Computed values

Within DFT (PBE), the Cl6K2W (111) surface (Fm-3m, cubic) (t_film = 11.5 Å) is found to have a surface energy γ of 0.06 J/m2. Measurements on Ni (Fm-3m) find a mean surface energy of 2.28 J/m² (solid-vapor surface). The (001) surface of Ni (Fm-3m) (3.5 Å film) was studied in DFT (PBEsol), where its surface energy γ equals 2.58 J/m2. Within PET-OMat-S+D3(BJ) (machine-learned potential), the ordered Rb0.5K0.5Cl (11-20) surface (R-3m, rhombohedral) (t_film = 4.5 Å) is found to have a surface energy γ of 0.30 J/m2. the AuCu3-type Sn3Y (111) surface (t_film = 13.4 Å) was studied in WC (remark: doubtful: it includes the strain energy of another functional's geometry), where its surface energy γ equals 0.56 J/m2. the ordered Al0.5In0.5N (110) surface (P4/mmm, tetragonal) (t_film = 6.6 Å) was studied in MACE-MPA-0 (machine-learned potential), where its surface energy γ equals 0.49 J/m2. the MnS2 (001) surface (Pa-3, cubic) (t_film = 5.5 Å) was studied in DFT (PBE), where its surface energy γ equals 0.52 J/m2. the CHfN2Zr2 (010) surface (Imm2, orthorhombic) (t_film = 4.6 Å) was studied in SevenNet-l3i5 (machine-learned potential), where its surface energy γ equals 1.33 J/m2. the MgTe3Zn2 (11-20) surface (P3m1, trigonal) (t_film = 8.7 Å) was studied in DFT (PBEsol), where its surface energy γ equals 0.32 J/m2. the CoNiSi4 (10-10) surface (R-3m, rhombohedral) (t_film = 4.4 Å) was studied in SevenNet-l3i5 (machine-learned potential), where its surface energy γ equals 1.59 J/m2. Within MEAM (force field), the Cu5Pt (010) surface (Cmmm, orthorhombic) (t_film = 5.4 Å) is found to have a surface energy γ of 1.28 J/m2. Within DFT (PBEsol), the C40 Si2Ta (0001) surface (P6222, hexagonal) (t_film = 10.9 Å) is found to have a surface energy γ of 2.63 J/m2. the chalcopyrite InLiTe2 (110) surface (t_film = 4.6 Å) was studied in MACE-MPA-0+D3(BJ) (machine-learned potential), where its surface energy γ equals 0.34 J/m2. Within DFT-LDA, the GaRu3 (100) surface (I4/mmm, tetragonal) (t_film = 3.7 Å) (remark: doubtful: it includes the strain energy of another functional's geometry) is found to have a surface energy γ of 2.51 J/m2. Within DFT-LDA, the Al2As3Ga3Sb2 (100) surface (I-4m2, tetragonal) (t_film = 4.2 Å) (remark: doubtful: it includes the strain energy of another functional's geometry) is found to have a surface energy γ of 0.64 J/m2. Within EAM (force field), the gamma AlTi (110) surface (t_film = 14.0 Å) is found to have a surface energy γ of 1.18 J/m2. the Mo2Si6W (001) surface (C222, orthorhombic) (t_film = 19.6 Å) was studied in DFT-LDA, where its surface energy γ equals 2.27 J/m2.